DFT results

compound & space group & method & result \\
\hline
RbAgO2 & Cmcm & hybrid DFT (HSE06) & calculated minimum vertical gap between the valence and conduction bands 3.16 eV; calculated band gap in the presence of spin-orbit coupling 2.75 eV \\
rhombohedral CuIrRhBa & R3m & DFT (r2SCAN) & Rh spin moment magnitude (with SOC) 0.50 μ_B; Ir spin moment magnitude (with SOC) 0.47 μ_B; total spin moment M_spin with spin–orbit coupling (SOC) 0.92 μB per formula unit \\